Crystal, Case, Theory, Remark, Result
amorphous HfO2 with 6.7×10¹⁴ OH/cm², "tetrakis(dimethylamido)hafnium adsorbed on a full inhibitor layer of phenylphosphonic acid (bound by PhPO3H2 + OH* → PC6H5O3* + H* + H2O; 3.3 per nm²), less one molecule per cell,, 1.19 nm² cell, gas at 10 Pa", transition-state theory on ωB97M-V//r²SCAN+rVV10, not checked against measurements; one patch of a glass that a learned potential made; with estimated vibrations, "common logarithm of the fraction of sites occupied by the intact molecule at equilibrium at 250 °C, disregarding reactions -5.9"
clean (111) surface of copper, "reaction [C4H9S]* + Ru(acac)2(CO)2 → acac* + [C4H9S]Ru(acac)(CO)2 (Ru(acac)2(CO)2 = bis(acetylacetonato)dicarbonylruthenium) at a full inhibitor layer of butanethiol (bound by BuSH → C4H9S* + ½ H2; 6.1 per nm²), 1.48 nm² cell, gas at 10 Pa", transition-state theory on optB88-vdW//r²SCAN+rVV10, "not checked against measurements; a structure isn't fully relaxed; a surface atom is drawn up, over an unknown barrier; an inhibitor lifts off the surface, over an unknown barrier; from a constrained structure, not a true saddle; the final products' energy is unknown; with estimated vibrations", "lg(r_net / s⁻¹) per site, competing pathways excluded, T = 150 °C -40.5; lg(r_net / s⁻¹) per site, competing pathways excluded, T = 250 °C -33.2; lg(r_net / s⁻¹) per site, competing pathways excluded, T = 350 °C -28.1"
pristine TiN(100), "reaction [C6H6N]* + Ru(cymene)(chd) → [C6H6N]Ru(cymene)* + chd (Ru(cymene)(chd) = (1,3-cyclohexadiene)(p-cymene)ruthenium) at a full inhibitor layer of aniline (bound by aniline → C6H6N* + ½ H2; 4.5 per nm²), less one molecule per cell,, 1.78 nm² cell", rev-vdW-DF2//r²SCAN+rVV10, not checked against measurements; a spectator ligand has slipped on or left its metal; an unconfirmed saddle; its electronic state is in doubt, energy barrier with respect to the adsorbed state 2.80 eV
clean (110) surface of tungsten, "reaction [C3H4F3S]* + Hf(NMe2)4 → NMe2* + [C3H4F3S]Hf(NMe2)3 (Hf(NMe2)4 = tetrakis(dimethylamido)hafnium) at a full inhibitor layer of CF3C2H4SH (bound by CF3C2H4SH → C3H4SF3* + ½ H2; 6.1 per nm²), less one molecule per cell,, 1.48 nm² cell", r²SCAN+rVV10, "not checked against measurements; an inhibitor lifts off the surface, over an unknown barrier; from a constrained structure, not a true saddle; the reference layer relaxed to a lower form", energy of the transition state with respect to the separated reactants 6.45 eV; energy barrier with respect to the adsorbed state 7.08 eV
amorphous SiO2 with 4.1×10¹⁴ OH/cm², "reaction O-H* + TiBr4 → O-TiBr3* + HBr at a full inhibitor layer of (dimethylamino)trimethylsilane (bound by SiMe3(NMe2) + H* → SiC3H9* + C2H7N; 2.8 per nm²), less one molecule per cell,, 1.45 nm² cell", r²SCAN+rVV10, one patch of a glass that a learned potential made; the slab has a lower form, reacting H-Br distance at the transition state 1.59 Å; reacting Ti-O distance at the transition state 1.93 Å; reacting O-H distance at the transition state 1.35 Å; reacting Ti-Br distance at the transition state 2.94 Å
a-WO3 surface (4.1 OH nm⁻²) representing the native oxide of tungsten, "MoO2Cl2 adsorbed on a full inhibitor layer of butylphosphonic acid (bound by BuPO3H2 + OH* → PC4H10O3* + H2O; 1.4 per nm²), less one molecule per cell,, 1.46 nm² cell", transition-state theory on ωB97M-V//r²SCAN+rVV10, not checked against measurements; one patch of a glass that a learned potential made; with estimated vibrations, Arrhenius activation energy of molecular desorption at 400 °C 0.69 eV; log10 of the rate constant for non-dissociative desorption in s⁻¹ at 250 °C 11.2; log10 of the rate constant for non-dissociative desorption in s⁻¹ at 400 °C 12.7
clean (0001) surface of ruthenium, "reaction Ru(acac)3 → C15H20O6Ru* + H* (by C-H scission; Ru(acac)3 = tris(acetylacetonato)ruthenium) at a full inhibitor layer of butanethiol (bound by BuSH → C4H9S* + ½ H2; 5.7 per nm²), less one molecule per cell,, 1.57 nm² cell, gas at 10 Pa", transition-state theory on rev-vdW-DF2//r²SCAN+rVV10, not checked against measurements; with estimated vibrations, "activation energy for reaction out of the adsorbed state from the Arrhenius equation at 250 °C 1.58 eV; common logarithm of the forward reaction rate coefficient (per second, from the adsorbed state) at 250 °C -6.2; log10 of the probability of reaction per gas-surface collision at 250 °C -19.1"
clean (110) surface of molybdenum, "reaction Mo(NtBu)2(NMe2)2 → Mo(NtBu)(NMe2)2* + NtBu* (Mo(NtBu)2(NMe2)2 = bis(tert-butylimido)bis(dimethylamido)molybdenum) at a full inhibitor layer of trimethoxy(propyl)silane (bound by Si(nPr)(OMe)3 → SiC5H13O2* + CH2O* + ½ H2; 2.0 per nm²), 1.54 nm² cell, gas at 10 Pa", transition-state theory on r²SCAN+rVV10, "not checked against measurements; from a constrained structure, not a true saddle; its electronic state is in doubt; with estimated vibrations", base-10 logarithm of the Arrhenius A factor for reaction from the adsorbed precursor state in s⁻¹ at 250 °C 9.5